Calculated properties

When thermal ALD of ScSi on Sc/Si-terminated ScSi(010) (axes c < a < b) from Sc(N(CH3)2)3, then SiCl4, then H2 (doses: 10 Pa for 2 s then 100 Pa for 10 s then 100 Pa for 10 s, with 5 s purges) is calculated with a mean-field microkinetic model on RPBE//rev-vdW-DF2 (worse than guessing on published processes) (remark: this model missed its lab check; the model has no silicide that is richer in Si; growth from the precursor alone may be false; the model has no sink for the precursor's carbon, so any that stays limits growth; some by-products' volatility is assumed; saturation is unsure, as dense layers rebuild the surface; no growth of ScSi, with solid C favoured; that may be false, as this functional puts deposition too far uphill), the net Sc growth per cycle (100 °C) is 0.00 atoms/nm², the net Sc growth per cycle (200 °C) is 0.00 atoms/nm² and the net Sc growth per cycle (300 °C) is 0.00 atoms/nm².